Computed values

compound, symmetry, method, remark, energy relative to the P-62m phase [meV per atom]
cubic sodium disulfide, F-43m, revPBE, doubtful: it includes the strain energy of another functional's geometry, 707.4
cubic barium chloride, -, DFT-LDA, doubtful: it includes the strain energy of another functional's geometry, 3.50
hexagonal sodium peroxide, P63/mmc, DFT (r2SCAN), -, 745.4
cotunnite-type barium iodide, -, PBE+D3(BJ), -, -1.62